Calculated properties

- V₃Al [P4/mmm, tetragonal]: LDA volume 13.1 Å3/atom
- MgHfPtZn [F4̄3m, cubic], (001) biaxial strain, ε_∥ = +1.5%, ε_⊥ = 0: PBEsol average DOS within approximately ±0.2 eV of the Fermi level 0.467 states/eV per atom, mean Fermi velocity ⟨v_F⟩ 4.334 10⁵ m/s, elastic strain energy 6.357 meV per atom, ⟨σ_∥⟩ (tension positive) 3.931 GPa
- Ba₃La₄O₉ [R32, rhombohedral]: LDA computed smallest direct gap 2.770 eV
- RbNa₂TaSe₄ [I4̄2m, tetragonal]: GW (G0W0@HSE06) computed energy band gap 3.94 eV